DFT results

DFT-r2SCAN run on V₂CuAl (space group P4/mmm, tetragonal) finished: a-axis lattice constant = 3.547 Å, lattice constant c = 4.157 Å, theoretical density = 6.109 g cm⁻³, average nearest-neighbor distance = 2.508 Å
DFT-r2SCAN run on CaMo₂O₅ (space group P2₁/m, monoclinic) finished: a-axis lattice constant = 5.247 Å, cell parameter along the b axis = 3.336 Å, lattice constant c = 11.82 Å, theoretical density = 5.005 g cm⁻³, average nearest-neighbor distance = 1.941 Å, ∠(a, c) of the conventional cell = 90.01 °
DFT-r2SCAN run on Ba2CuO2F (space group R-3m), +2% biaxial strain in the (0001) plane finished: a-axis lattice constant = 4.309 Å, lattice constant c = 24.13 Å, theoretical density = 4.997 g cm⁻³, average nearest-neighbor distance = 2.243 Å, minimum first-shell coordination distance d_min of Cu = 1.788 Å, longest Cu–X distance (X = first-shell neighbor) = 1.788 Å
DFT-r2SCAN run on NbO (space group Pm3̄m, cubic) finished: a-axis lattice constant = 4.218 Å, theoretical density = 7.229 g cm⁻³, average nearest-neighbor distance = 2.109 Å, minimum first-shell coordination distance d_min of O = 2.109 Å, longest O–X distance (X = first-shell neighbor) = 2.109 Å; vs expt.: a = 4.211 Å (X-ray diffraction), density = 7.26 g/cm³ (fcc)